Relaxed structures from a DFT study of the aqueous cleavage of the Sn-O bond of SnF3-OSn(OH)3 (a cluster model of SnO2) by H2O2 (keeping its O-O bond); 3 further explicit waters

They can include metastable forms and fragments. Learned potentials proposed many of the starting structures.

The reactants' complex (3 F, 11 H, 9 O and 2 Sn atoms, singlet), relaxed in B3LYP-D4 in a continuum of water:
25
pbc="F F F"
O 0.432 -2.999 1.656
Sn 0.273 -1.752 0.131
O -1.355 -1.56 -0.955
O 0.591 -3.61 -1.071
O -0.064 -0.038 1.312
Sn -1.316 1.659 1.181
F -0.69 2.118 3.014
F -2.375 3.344 1.073
F -2.865 0.631 1.899
O 1.554 1.496 -1.447
O 0.491 1.279 -2.395
O -1.628 1.144 -0.756
O 0.415 2.79 0.505
O 1.972 -0.956 -0.558
H 0.938 2.321 -0.226
H -1.605 -0.602 -0.96
H 1.399 -4.122 -0.888
H 0.506 0.001 2.1
H -0.323 1.243 -1.814
H 0.547 -3.5 -2.037
H -2.415 1.576 -1.126
H 0.294 -2.532 2.497
H 1.045 3.032 1.206
H 2.407 -1.53 -1.211
H 1.772 0.567 -1.129

The products' complex (3 F, 11 H, 9 O and 2 Sn atoms, singlet), relaxed in B3LYP-D4 in a continuum of water:
25
pbc="F F F"
O 0.802 -1.937 0.43
Sn 2.108 -0.458 0.539
O 1.599 0.649 -1.053
O 1.677 0.485 2.226
O 4.02 -0.931 0.601
Sn -2.235 -0.297 -1.054
F -3.612 0.804 -0.145
F -2.752 0.417 -2.833
F -3.448 -1.871 -1.114
O -0.679 -1.45 -1.773
O 0.072 -0.796 -2.815
O -0.936 1.431 -0.746
O -0.843 1.463 1.94
O -1.651 -0.888 0.971
H 0.401 -1.93 -0.481
H 2.287 1.269 -1.353
H 2.417 1.015 2.567
H -1.202 2.035 2.636
H 0.756 -0.297 -2.302
H 0.027 1.247 -0.945
H -0.936 1.685 0.218
H -1.471 -0.069 1.517
H 4.289 -1.451 -0.177
H 0.092 1.25 2.185
H -0.781 -1.375 0.961

An intermediate (3 F, 11 H, 9 O and 2 Sn atoms, singlet), relaxed in B3LYP-D4 in a continuum of water:
25
pbc="F F F"
O 1.518 1.979 -0.706
Sn -0.221 0.893 -1.434
O -0.485 2.446 -2.627
O -1.973 -0.117 -1.685
O -0.76 0.969 0.554
Sn -1.068 -0.649 1.95
F -2.814 0.198 2.344
F -0.124 0.404 3.346
F -1.501 -2.18 3.147
O 0.757 -1.448 1.389
O 0.66 -2.4 0.309
O -2.027 -1.705 0.324
O 2.697 0.4 0.919
O 0.912 -0.712 -1.802
H 2.062 1.405 -0.044
H -1.316 2.354 -3.124
H -2.031 -0.552 -2.552
H -0.432 1.764 1.013
H 0.793 -1.827 -0.497
H -2.119 -1.127 -0.523
H -1.416 -2.427 0.064
H 2.125 2.307 -1.392
H 2.903 0.796 1.78
H 2.005 -0.289 1.103
H 1.855 -0.482 -1.857

An intermediate (3 F, 11 H, 9 O and 2 Sn atoms, singlet), relaxed in B3LYP-D4 in a continuum of water:
25
pbc="F F F"
O 0.419 -0.024 1.5
Sn -0.842 1.203 0.443
O 0.855 2.016 -0.666
O -2.489 0.05 1.432
O -0.733 -0.322 -1.039
Sn 0.795 -1.645 -1.644
F -0.605 -2.953 -2.164
F 2.217 -3.01 -1.916
F 0.873 -0.901 -3.486
O 2.165 -0.164 -1.101
O 2.819 -0.369 0.168
O 0.578 -2.349 0.404
O -2.206 2.04 -0.764
O -0.887 2.695 1.793
H 1.32 -2.881 0.742
H 1.389 2.666 -0.177
H -3.358 0.126 0.997
H -1.489 -0.296 -1.649
H 2.106 -0.128 0.813
H -2.322 -0.904 1.542
H 0.48 -1.543 1.017
H 0.377 0.132 2.457
H -2.601 2.818 -0.339
H 1.472 1.248 -0.925
H -0.331 2.495 2.562

An intermediate (3 F, 11 H, 9 O and 2 Sn atoms, singlet), relaxed in B3LYP-D4 in a continuum of water:
25
pbc="F F F"
O 3.601 -0.74 -0.141
Sn 1.718 -0.182 -0.052
O 2.06 1.381 1.434
O 0.977 1.255 -1.252
O 0.324 -0.919 1.094
Sn -1.383 -0.004 1.654
F -2.41 -1.48 0.729
F -3.132 0.904 1.957
F -1.476 -0.943 3.406
O -1.46 1.203 -0.344
O -2.3 0.811 -1.436
O 1.266 -1.744 -1.498
O -0.322 1.618 2.31
O -1.34 -1.728 -1.705
H 4.146 -0.217 0.473
H 1.137 1.617 1.833
H 0.976 0.99 -2.188
H -0.542 1.34 -0.766
H -1.966 -0.097 -1.67
H 1.704 -1.691 -2.365
H 0.267 -1.805 -1.657
H 2.463 2.202 1.102
H -0.798 2.459 2.218
H -1.731 -1.897 -0.815
H -1.78 -2.334 -2.321

An intermediate (3 F, 11 H, 9 O and 2 Sn atoms, singlet), relaxed in B3LYP-D4 in a continuum of water:
25
pbc="F F F"
O 1.302 1.544 -0.02
Sn 0.947 -0.452 -0.813
O 2.292 -0.179 -2.26
O -0.758 0.006 -1.858
O 0.003 -0.983 0.828
Sn -1.456 -0.084 1.865
F -0.661 -0.532 3.639
F -3.025 0.785 2.758
F -2.583 -1.73 1.724
O -2.454 0.595 -0.095
O -2.57 2.029 -0.169
O 2.787 -1.027 0.318
O -0.62 1.8 1.62
O 0.845 -2.604 -1.393
H 0.579 1.781 0.673
H -0.587 2.337 2.427
H -0.624 0.681 -2.543
H -1.815 0.365 -0.892
H -1.835 2.305 0.445
H 2.622 -1.57 1.11
H 3.484 -1.478 -0.19
H 1.846 0.023 -3.099
H 1.332 2.256 -0.682
H 0.879 -2.79 -2.349
H 0.071 -3.081 -1.044

An intermediate (3 F, 11 H, 9 O and 2 Sn atoms, singlet), relaxed in B3LYP-D4 in a continuum of water:
25
pbc="F F F"
O 1.676 1.903 -0.771
Sn -0.002 0.976 -1.428
O -0.735 2.276 -2.727
O -1.74 -0.223 -1.94
O -0.835 0.951 0.473
Sn -1.324 -0.707 1.747
F -3.096 0.101 2.118
F -0.448 0.351 3.183
F -1.591 -2.252 2.971
O 0.744 -1.403 1.43
O 0.969 -2.339 0.37
O -1.983 -1.704 0.112
O 2.499 0.363 1.275
O 0.959 -0.74 -1.776
H 2.264 0.989 0.534
H -0.169 3.065 -2.781
H -1.932 -0.886 -1.174
H -0.472 1.678 1.013
H 0.922 -1.77 -0.458
H -2.553 0.292 -2.086
H -1.482 -2.525 -0.03
H 1.542 2.847 -0.584
H 3.367 -0.005 1.047
H 1.505 -0.662 1.353
H 1.914 -0.579 -1.869

An intermediate (3 F, 11 H, 9 O and 2 Sn atoms, singlet), relaxed in B3LYP-D4 in a continuum of water:
25
pbc="F F F"
O 0.009 -2.858 1.226
Sn 0.488 -1.541 -0.209
O -1.576 -1.121 -0.75
O 0.727 -2.911 -1.656
O 0.243 0.073 1.169
Sn -0.551 2.018 1.098
F 1.187 2.666 1.806
F -1.184 3.894 0.905
F -1.378 1.798 2.888
O 0.378 2.156 -0.919
O -0.59 2.44 -1.946
O -2.084 1.282 -0.036
O 2.598 -1.688 0.506
O 1.239 -0.084 -1.444
H 2.705 -1.935 1.442
H -1.889 -0.18 -0.497
H 0.427 -3.785 -1.358
H 0.654 -0.12 2.028
H -1.402 2.012 -1.572
H -1.777 -1.252 -1.693
H -2.967 1.58 0.234
H -0.37 -2.417 2.003
H 3.146 -0.896 0.363
H 1.177 -0.324 -2.383
H 0.79 1.194 -1.207

The products' complex (3 F, 11 H, 9 O and 2 Sn atoms, singlet), relaxed in B3LYP-D4 in a continuum of water:
25
pbc="F F F"
O -1.647 0.508 -1.276
Sn 0.211 0.386 -2.032
O -0.301 -0.955 -3.449
O 1.283 -0.85 -0.828
O 0.556 1.905 -0.48
Sn -0.606 -0.443 2.568
F 0.623 -1.487 3.727
F -1.048 0.915 3.949
F -2.13 -1.59 3.105
O 0.895 0.761 1.8
O 2.145 0.075 1.59
O -0.358 -1.816 0.927
O -1.966 0.581 1.252
O 1.13 1.746 -3.158
H -2.251 -0.124 -1.701
H 0.356 -0.989 -4.163
H 1.737 -1.548 -1.33
H 0.645 1.513 0.455
H 2.032 -0.28 0.67
H -0.162 -2.736 1.176
H 0.313 -1.531 0.217
H -2.12 1.515 1.474
H 1.35 2.445 -0.634
H -1.82 0.532 0.232
H 1.134 1.468 -4.089

The products' complex (3 F, 11 H, 9 O and 2 Sn atoms, singlet), relaxed in B3LYP-D4 in a continuum of water:
25
pbc="F F F"
O 1.622 1.69 -2.989
Sn 0.713 0.27 -1.93
O 0.919 -1.292 -3.191
O -1.284 0.185 -1.685
O 0.456 1.93 -0.512
Sn -1.173 -0.355 2.379
F -2.15 1.014 3.438
F -0.161 -1.091 3.923
F -2.605 -1.7 2.649
O 0.307 1.01 1.886
O 1.646 0.503 2.06
O -2.26 0.327 0.657
O -0.314 -1.792 1.023
O 1.575 -0.711 -0.381
H 1.972 1.317 -3.815
H 0.887 -1.007 -4.119
H -1.669 -0.564 -2.17
H 1.197 2.559 -0.51
H 1.818 0.073 1.183
H -1.837 0.256 -0.283
H -2.63 1.223 0.736
H 0.469 -1.457 0.465
H 0.332 1.621 0.45
H -0.062 -2.646 1.415
H 2.234 -1.36 -0.681

The reactants' complex (3 F, 11 H, 9 O and 2 Sn atoms, singlet), relaxed in B3LYP-D4 in a continuum of water:
25
pbc="F F F"
O -2.532 0.78 0.161
Sn 0.384 -1.277 -0.905
O -1.601 -1.468 -0.568
O 0.579 -2.704 -2.324
O 0.265 0.198 0.646
Sn -0.85 1.916 0.873
F 0.718 2.966 1.471
F -2.036 3.501 0.835
F -1.363 1.43 2.724
O 2.942 -1.066 2.337
O 1.809 -0.306 2.795
O -0.337 2.374 -1.161
O 0.863 0.32 -2.052
O 1.699 -2.182 0.299
H 0.872 0.11 -3
H -2.044 -2.012 -1.239
H 0.076 -2.484 -3.124
H 0.808 -0.003 1.456
H 1.38 -0.9 3.439
H -2.269 -0.155 -0.188
H 0.148 1.597 -1.638
H -3.075 1.21 -0.522
H -1.08 2.651 -1.726
H 2.085 -2.966 -0.124
H 2.558 -1.533 1.535
